O$_8$Si$_2$SnTi (space group Immm), on the lattice of SnGeSi2O8 / mBJ / calculated band gap 3.1 eV
F$_3$SnTl (space group Pm$\bar{3}$m), at 3 GPa / GGA-PBE / calculated band gap 0.3 eV
MoS$_6$V$_2$ (space group P4$_2$/mnm) / LDA+U / calculated band gap 0.0 eV
Pt2Rh (space group P-3m1) / r²SCAN / calculated band gap 0.0 eV
ScBi2FeO6 (space group R3), +1.5% uniaxial strain along [0001], other dimensions held / HSEsol (remark: not the ground state) / calculated band gap 3.4 eV
FeB-type SiTi, +2.4% biaxial strain in the (100) plane, other dimensions held / GGA-PBE / calculated band gap 0.0 eV; vs experiment: unstrained SiTi (Pnma): band gap 0 eV (metallic, no gap)
rutile GeO$_2$, at 5 GPa / HSE06 / calculated band gap 3.8 eV; vs experiment: GeO2 (rutile, P42/mnm) at ambient pressure: band gap 4.68 eV
GeO$_8$Zr$_3$ (space group C222) / GGA-PBEsol / calculated band gap 3.6 eV